Calculated properties

ordered Mg$_{0.75}$Cd$_{0.25}$Te (space group P$\bar{4}$3m), C-on-Mg substitution, ordered alloy by DD-RSH-CAM => nearest-neighbour distance d$_{NN}$ of C (neighbour: Mg), charge -2 2.18 Å, C displacement from the ideal lattice site, charge state -2 2.14 Å, nearest-neighbour distance d$_{NN}$ of C (neighbour: Mg), charge -3 2.05 Å, C displacement from the ideal lattice site, charge state -3 2.74 Å